Simulation summary

Within rev-vdW-DF2, Ta in place of one Ni atom 5.2 Å below the ferromagnetic Ni(100) surface is found to have a height h of Ta above the top atoms of the bare surface of -5.14 angstrom, an off-centre displacement of the tantalum atom of 0.06 angstrom, a Ta–Ni nearest-neighbour distance of 2.49 angstrom, a partial charge on Ta from Bader analysis of 1.22 e, a shift in the total slab moment of -4.4 μB and a greatest distance moved by a host atom of 0.14 angstrom.